Simulation summary

tetradymite-type Bi2Te2Se (space group R-3m), -1.5% uniaxial strain along [1-100] by HSE06+D3(BJ) -> computed band gap 0.41 eV; vs expt.: Bi2Te2Se (R-3m): band gap = 0.3 eV (n-type)
CaRu2As2 (space group I4/mmm) by r2SCAN -> computed band gap 0.00 eV
Mg3TiAg4 (space group P4/mmm), on the lattice of Mg3ScAg4 by SOGGA -> computed band gap 0.00 eV
CuRhTiSi2 (space group I-4m2, No. 119), lattice parameters set to ZrRhCuSi2 values by PBEsol -> computed band gap 0.00 eV
actinium(III) oxide (Ac2O3) (space group P-3m1, No. 164), pressurized to 8 GPa by DD-r²SCANH -> computed band gap 6.08 eV
ZnCdMg2Te2Se2 (space group Pmm2, No. 25) by evGW0@r²SCAN -> computed band gap 2.69 eV
HfFe5 (space group F-43m), at 5 GPa by PBEsol -> computed band gap 0.00 eV
Ba3SrNb2O9 (space group P-3m1), -1.2% biaxial strain in the (0001) plane by HSE06 -> computed band gap 4.53 eV
GaCuGe2O6 (space group R3, No. 146) by HSEsol+SOC (remark: doubtful) -> computed band gap 1.34 eV
GaPtNb (space group F-43m, No. 216) by HSE06 -> computed band gap 1.09 eV
MgCa2S3 (space group P-3m1, No. 164) by PBE0-1/3 -> computed band gap 4.87 eV
Cd3BAsO3 (space group P6_3/mmc, No. 194), lattice parameters set to Ca3BAsO3 values by HSE06 -> computed band gap 0.00 eV